## ZrSnSe2S2 (P3m1), SL with (m, n) = (2, 2)
r²SCAN results
directionally averaged hole effective mass (harmonic mean): 0.379 mₑ

## HfMgZn4 (Pmma), SL with (m, n) = (2, 2)
vdW-DF2 results
remark: doubtful: it includes the strain energy of another functional's geometry
ΔE_f: -0.18 eV/atom

## CaPbCl4 (R-3m), SL with (m, n) = (1, 1)
GLLB-SC results
computed band gap: 6.79 eV

## ordered Si0.5Ge0.5 (Pmma), SL with (m, n) = (1, 1)
Tersoff (force field) results
volume: 21.3 Å³ per atom

## PdNiSe4 (P2/m)
GGA-PBEsol results
volumetric mass density: 7.317 g/cm^3
mean nearest-neighbour distance: 2.406 Å
lattice parameter a: 4.714 Å
unit cell dimension b: 3.641 Å
c lattice constant: 6.360 Å
cell angle beta (conventional cell): 90.15 degrees

## ordered InTe0.5Se0.5, sheet, bilayer, parallel stacking, Se over Te
PBE+D3(BJ) results
remark: doubtful
valence band maximum below the vacuum level: 5.02 eV

## Zn2GeSe2S2 (Fmm2), 1 + 1 superlattice
PET-MAD-S 1.6+D3(BJ) (machine-learned potential) results
Hill-averaged shear modulus G_H: 26.27 GPa
VRH-averaged elastic modulus E: 66.23 GPa
Γ-point frequency of the computational cell's topmost phonon branch: 364.6 cm^-1
ν (Hill average): 0.261
longitudinal wave velocity of the polycrystalline aggregate: 4.240 km/s
transverse sound velocity v_t of the polycrystalline aggregate: 2.412 km/s

## cadmium dichloride, sheet, 2L, parallel orientation, Cl eclipsing Cl
HSE06@PBE results
computed band gap: 5.15 eV